Simulation summary

Compound; Case; Functional; Remark; Result
Se vacancy with added O near the interface of amorphous HfO2 on monolayer WSe2; at a depth of 1.6 Å in single-layer WSe2 from interface 1; HSE06+D3(BJ); "one site in one model; not checked against measurements"; "passivation reaction energy (negative if exothermic) exchanging atoms with O2 molecules (Fermi level at mid-gap of monolayer WSe2) -4.50 eV; passivation reaction energy (negative if exothermic) from H2O, releasing H2 (Fermi level at mid-gap of monolayer WSe2) -1.88 eV"
N vacancy with added O near the interface of pseudomorphic Al0.25Ga0.75N on GaN(0001); 1.6 Å deep in GaN, interface 1, Ga-face (0001) GaN/Al0.25Ga0.75N; HISS; "one site in one model; not checked against measurements"; "passivation reaction energy (negative if exothermic) exchanging atoms with O2 molecules (Fermi level at mid-gap of GaN) -5.62 eV; passivation reaction energy (negative if exothermic) from H2O, releasing H2 (Fermi level at mid-gap of GaN) -2.86 eV"